First-principles data

We ran DFT (r2SCAN) on In2Al5P7 (space group R3m) and found that its lowest q = 0 optical phonon frequency ν_opt (minus sign if imaginary) is 39.80 1/cm, its average lattice thermal conductivity at 300 K is 33.13 W/mK, its lattice thermal conductivity κ_⊥ (normal to c) at 300 K is 42.62 W/mK, its κ_ph ∥ c at 300 K is 14.15 W/mK and its lattice thermal conductivity (κ_xx + κ_yy + κ_zz)/3 at 300 K with one isotope per element is 33.20 W/mK.

We ran DFT (PBEsol) on LiSr2AgO4 (space group P4/mmm) (+3% uniaxial strain along [001], other dimensions held) and found that its lowest q = 0 optical phonon frequency ν_opt (minus sign if imaginary) is 84.95 1/cm.

When Mg3BN3 (space group P63/mmc) (+1.5% biaxial strain in the (0001) plane) is calculated with PET-MAD-S 1.6 (machine-learned potential), the lowest q = 0 optical phonon frequency ν_opt (minus sign if imaginary) is 56.23 1/cm.

We ran DFT (PBEsol) on Sn₂V₂CGe₃ (space group Pmm2) and found that its lowest q = 0 optical phonon frequency ν_opt (minus sign if imaginary) is -122.5 1/cm.

When NbMoN (niobium molybdenum nitride) (space group P4/nmm) (-1% equibiaxial strain in (001)) is calculated with DFT (PBEsol), the lowest q = 0 optical phonon frequency ν_opt (minus sign if imaginary) is 144.9 1/cm.

We ran DFT (r2SCAN) on intermetallic Ti₆MoWCo₄ (space group I4/mmm) and found that its lowest q = 0 optical phonon frequency ν_opt (minus sign if imaginary) is 97.89 1/cm.

When AcSCl (space group F4̄3m) (ε_biax = +1% in the (111) plane, all other strains zero) is calculated with DFT (PBEsol), the lowest q = 0 optical phonon frequency ν_opt (minus sign if imaginary) is 149.9 1/cm, the direction-averaged optical dielectric constant is 4.809, the directionally averaged long-wavelength refractive index is 2.193 and the extraordinary minus ordinary refractive index is -0.001.

We ran DFT (PBEsol) on LiTlTiF6 (space group P312) and found that its lowest q = 0 optical phonon frequency ν_opt (minus sign if imaginary) is 49.98 1/cm.

When MnSi₂ (manganese silicide) (space group P4/mmm) is calculated with DFT (PBEsol) (remark: doubtful: differences from other cells or methods may come from unequal k-meshes, smearings or other settings), the lowest q = 0 optical phonon frequency ν_opt (minus sign if imaginary) is 235.9 1/cm.

When GeCl4 (space group I-42m) is calculated with HSE06+D3, the lowest q = 0 optical phonon frequency ν_opt (minus sign if imaginary) is 45.91 1/cm.

When YCo₂Ge₂ (yttrium cobalt germanide) (space group I4/mmm) is calculated with DFT (r2SCAN), the lowest q = 0 optical phonon frequency ν_opt (minus sign if imaginary) is 143.2 1/cm.

We ran GFN1-xTB (tight binding) on cubic BAs (space group F-43m) (+1.6% uniaxial strain along [110]) and found that its lowest q = 0 optical phonon frequency ν_opt (minus sign if imaginary) is 684.2 1/cm.

When TiPt₂S₂Se₄ (space group P3m1) (-1% equibiaxial strain in (0001)) is calculated with GFN1-xTB (tight binding) (remark: doubtful: it relaxed to a cell whose proportions differ from the given one's by over 8%), the lowest q = 0 optical phonon frequency ν_opt (minus sign if imaginary) is -47.49 1/cm.

We ran hybrid DFT (HSE06) on Na3AuI2 (space group I4/mmm) and found that its lowest q = 0 optical phonon frequency ν_opt (minus sign if imaginary) is 23.90 1/cm.

We ran PET-OMAD-S (machine-learned potential) on GaAl₃As₃Sb (space group R3m) and found that its lowest q = 0 optical phonon frequency ν_opt (minus sign if imaginary) is 71.09 1/cm, its average lattice thermal conductivity at 300 K is 30.82 W/mK, its lattice thermal conductivity κ_⊥ (normal to c) at 300 K is 29.34 W/mK, its κ_ph ∥ c at 300 K is 33.77 W/mK and its lattice thermal conductivity (κ_xx + κ_yy + κ_zz)/3 at 300 K with one isotope per element is 31.18 W/mK.

We ran DFT (r2SCAN) on wurtzite MgTe (+0.75% equibiaxial strain in (0001)) and found that its lowest q = 0 optical phonon frequency ν_opt (minus sign if imaginary) is 42.63 1/cm, its average lattice thermal conductivity at 300 K is 17.08 W/mK, its lattice thermal conductivity κ_⊥ (normal to c) at 300 K is 16.18 W/mK, its κ_ph ∥ c at 300 K is 18.88 W/mK and its lattice thermal conductivity (κ_xx + κ_yy + κ_zz)/3 at 300 K with one isotope per element is 18.18 W/mK.

We ran DFT (PBEsol) on AuCuGa₂O₄ (gold copper gallium oxide) (space group P6̄m2) and found that its lowest q = 0 optical phonon frequency ν_opt (minus sign if imaginary) is 50.22 1/cm.

When NaInSe₂ (sodium indium selenide) (space group C2) is calculated with DFT (PBEsol), the lowest q = 0 optical phonon frequency ν_opt (minus sign if imaginary) is 45.74 1/cm.

When Sc₂MnAuC (scandium manganese gold carbide) (space group P4/mmm) (P = 4 GPa) is calculated with hybrid DFT (HSE06) (remark: not the ground state), the lowest q = 0 optical phonon frequency ν_opt (minus sign if imaginary) is 87.05 1/cm.

When intermetallic Ag₂ZnIn (space group Cmmm) is calculated with hybrid DFT (HSE06), the lowest q = 0 optical phonon frequency ν_opt (minus sign if imaginary) is 41.34 1/cm.

We ran BLYP on BaLaN (barium lanthanum nitride) (space group P4/nmm) and found that its lowest q = 0 optical phonon frequency ν_opt (minus sign if imaginary) is 57.50 1/cm.

We ran DFT (PBEsol) on elpasolite-type Cs₂NaAlF₆ (+2% equibiaxial strain in (001)) and found that its lowest q = 0 optical phonon frequency ν_opt (minus sign if imaginary) is 77.10 1/cm.

When intermetallic SrPt₄In (space group F4̄3m) is calculated with PET-OMat-S (machine-learned potential), the lowest q = 0 optical phonon frequency ν_opt (minus sign if imaginary) is 44.54 1/cm.

When MgCaO₂ (magnesium calcium oxide) (space group R3̄m) is calculated with DFT (PBEsol), the lowest q = 0 optical phonon frequency ν_opt (minus sign if imaginary) is 207.9 1/cm, the direction-averaged optical dielectric constant is 3.684, the directionally averaged long-wavelength refractive index is 1.919 and the extraordinary minus ordinary refractive index is -0.005.